gas-phase abstraction Pt(MeCp)(CH3)3 + Br → Pt(MeCp)(CH2)(CH3)2 + HBr
functional: PBE0-D3(BJ) on a saddle from the learned potential OrbMol-v2
remark: not checked against measurements; DFT didn't confirm this saddle
relative electronic energy of the doublet TS (separated reactants = 0): -13.6 kJ/mol

MoO2Br2 adsorbed on Si-terminated Mo5Si3(110)
functional: RPBE//rev-vdW-DF2
remark: the same calculation in rev-vdW-DF2 missed its lab check on binding energies
adsorption free energy in the harmonic approximation at 200 °C and 10 Pa: 0.57 eV
adsorption free energy in the harmonic approximation at 300 °C and 10 Pa: 0.87 eV
adsorption free energy in the harmonic approximation at 400 °C and 10 Pa: 1.18 eV

trigonal Cu2Al3 [P-3m1], Cl in an interstitial position (Cl_i), with one Cu atom displaced off-site
functional: DFT (r2SCAN)
ΔV_rel, 180-site supercell: 22.0 Å^3
distance from the point-defect atom to the closest aluminum atom: 2.19 Å

CHCHCCHCCHCH on Al/Cu-terminated η2-CuAl(001) (axis setting b < c < a)
functional: r²SCAN+rVV10//rev-vdW-DF2
remark: the same calculation in rev-vdW-DF2 missed its lab check
formation energy w.r.t. CH4(g) + H2(g): 9.49 eV

low-density amorphous InGaZnO4 (5.53 g/cm³), O atom (bonded to 1 Ga and 2 Zn; to 1 Ga and 3 Zn without the defect; 2.89 Å from the defect) at interstitial H (charge +1; as a hydroxyl; nearest metals Ga at 2.3 Å, Zn at 2.3 Å, Zn at 2.7 Å, Ga at 2.8 Å and In at 3.0 Å)
functional: LAK on r²SCAN geometries
remark: such values missed their lab check; a learned potential made the glass
nuclear quadrupole coupling constant C_Q of ¹⁷O: 4.08 MHz

zinc-blende InP [F-43m], Na on In's site, net spin 1 μB at charge -1 and 0 μB at charge -2
functional: HSE06 + one-dimensional multiphonon theory
remark: from an extrapolated curve; such values missed their lab check badly, and real capture can be far faster
σ_n(T = 300 K) for direct multiphonon capture of an electron at a defect of charge -1: 1.4e-19 cm²
σ_n(T = 150 K) for direct multiphonon capture of an electron at a defect of charge -1: 1.2e-21 cm²
σ_n(T = 450 K) for direct multiphonon capture of an electron at a defect of charge -1: 1.4e-18 cm²
electron capture coefficient C_n at 300 K by direct multiphonon capture, initial charge state -1: 5.9e-12 cm³/s
apparent activation energy for thermally activated electron capture, from σ_n(T) near 300 K, capture at charge -1: 0.16 eV

hydroxylated anatase TiO2(001), with 4.7 terminal OH per nm², reaction (O)2Ti(NMe2)2* + H2O → (O)2Ti(NMe2)(OH)* + HNMe2 (co-reactant's ligand exchange; following O-H* + Ti(NMe2)4 → O-Ti(NMe2)3* + HNMe2 and then O-H* + O-Ti(NMe2)3* → (O)2Ti(NMe2)2* + HNMe2; the grafted Ti is bonded to two O of the surface), 1.28 nm² cell
functional: ωB97M-V//r²SCAN+rVV10
remark: not checked against measurements; other bonds change too; the starting fragment isn't quite the equation's
adsorption energy before reaction, E(adsorbed) − E(separated): -0.91 eV

bare β-Si3N4(0001), reaction ZrCl4 → ZrCl3* + Cl* (dissociative adsorption), 1.50 nm² surface cell
functional: transition-state theory on HSE06-D3(BJ)//r²SCAN+rVV10
remark: r2SCAN+rVV10 missed its lab check on barriers; a higher saddle may lie on the way; other bonds change too
common logarithm of the rate coefficient in s⁻¹ for reaction from the adsorbed state at T = 100 °C: -18.3
common logarithm of the rate coefficient in s⁻¹ for reaction from the adsorbed state at T = 200 °C: -11.6
common logarithm of the rate coefficient in s⁻¹ for reaction from the adsorbed state at T = 300 °C: -7.2
common logarithm of the rate coefficient in s⁻¹ for reaction from the adsorbed state at T = 400 °C: -4.1

a-In-Zn-O (cation ratio In:Zn = 1:3), O atom (bonded to 3 Zn at 1.87 to 1.90 Å), pristine, quenched model 6
functional: LAK on r²SCAN geometries
remark: such values missed their lab check; a learned potential made the glass
nuclear quadrupole coupling constant C_Q of ¹⁷O: 3.95 MHz

P21/c HfO2 with 6.25% of the cations replaced by Al and 6.25% by Ta, epitaxially strained to the (001) plane of the polar phase at 0% biaxial strain, in its own lowest-energy orientation, single Hf28Al2Ta2O64 SQS
functional: r²SCAN+rVV10
remark: not checked against measurements
ΔE vs. polar Pca21 film: -29.5 meV per formula unit

uncovered (110) face of tantalum, Hf atom (in Cl3Hf; bonded to 3 Cl, and to 3 Ta of the surface) of the adsorbed product of the step HfCl4 → HfCl3* + Cl*, surface concentration Γ = 0.81 nm⁻²
functional: r²SCAN on r²SCAN+rVV10 geometries
remark: the product may have lower forms
ground-state Bader charge of Hf: 1.30 e
Q_Bader of Hf (final state, incl. core-hole charge): 0.81 e
core-hole-induced increase in the adsorbate's Bader electron count (overestimates CT): 1.38

interstitial oxygen in amorphous indium gallium zinc oxide (In:Ga:Zn = 2:1:2), charge -1, with O bonded to Zn at 1.89 Å, Zn at 1.94 Å, Zn at 2.00 Å, In at 2.46 Å
functional: DFT (r2SCAN)
remark: a learned potential made the glass
atoms-in-molecules (AIM) charge on that oxygen atom: -1.14 e